Computed values

With PBE+D3(BJ), we obtain for a sheet of SnMoS2Se2 [Pm] (1 layer) a calculated E_gap of 0.00 eV. With PBE+D3(BJ), we obtain for a 2D form of SSeV [P6₃mc, No. 186] (1 monolayer) (remark: doubtful: the gap is so narrow that the bands may be crossed or inverted) a calculated E_gap of 0.02 eV.